Computed values

formula & symmetry & system & theory & remark & result \\
\hline
Li2CuSn2 & I41/amd & - & r2SCAN & - & resistivity times mean free path along worst axis 20.2 ×10⁻¹⁶ Ω m² \\
C₈H₅FO₄ & P2₁/m & - & r2SCAN+rVV10 & - & density 1.72 g/cm³ \\
C₃H₄BN₂Cl₃ & P1̄ & - & r2SCAN+rVV10 & - & electrons per atom (filled shells, N 2p) 3.6; band centre from the valence band top (filled shells, N 2p) -6.05 eV; electrons per atom (filled shells, Cl 3p) 5.3; band centre from the valence band top (filled shells, Cl 3p) -1.99 eV \\
PrAcS3 & Pnma & - & r2SCAN+rVV10 shifted to the HSE06 gap & 4f levels left out & theoretical onset above band gap 0.79 eV; onset of direct absorption at 10 per μm 3.28 eV; direct absorption at 589 nm 0.0098 per μm; efficiency of an ideal solar cell 0.5 μm thick by direct absorption 8.7 % \\
Sr₃Ir₂Ga₉ & Immm & Ir-193 Mossbauer data & r2SCAN & - & isomer shift against Ir metal (Ir) -0.20 mm/s \\
YGaSi & P6₃/mmc & - & r2SCAN & - & permittivity at 633 nm (ε1) -6.7; permittivity at 633 nm (ε2) 30 \\
CoNiGa₂ & P4/mmm & - & r2SCAN & - & electrons per atom (filled shells, Co 3d) 8.0; band centre from the Fermi level (filled shells, Co 3d) -2.12 eV; electrons per atom (filled shells, Ni 3d) 8.9; band centre from the Fermi level (filled shells, Ni 3d) -2.31 eV; electrons per atom (filled shells, Ga 4s) 1.1; band centre from the Fermi level (filled shells, Ga 4s) -7.90 eV \\
LiPbSbS₃ & P2₁/m & - & r2SCAN + spin-orbit coupling & - & valence spin splitting 0.00 meV; valence spin splitting coefficient α 0.00 eV Å; conduction spin splitting 0.00 meV; conduction spin splitting coefficient α 0.00 eV Å \\
MgVO(PO₄) & P1̄ & - & r2SCAN+U & - & theoretical band gap 0.9 eV \\
YMgO & Cmce & - & r2SCAN & - & field gradient Vzz (O) 0.49 ×10²¹ V/m²; field gradient's asymmetry (O) 0.17; quadrupole coupling size (O) 0.306 MHz; highest NQR line (O) 0.091 MHz \\
SrBi₄Fe₄TiO₁₅ & Cm & - & r2SCAN+U & - & largest spin moment within a sphere 3.79 μB; mean spin splitting in the top 1 eV of filled states 0.018 eV; mean spin splitting in the bottom 1 eV of empty states 0.005 eV; best other order less best altermagnet 0.3 meV per magnetic atom \\
ZrPd₈Cu₂ & C2/m & - & r2SCAN & - & width of hyperbolic range 0.00 eV; mean interband ε2 from 800 to 2500 nm 51 \\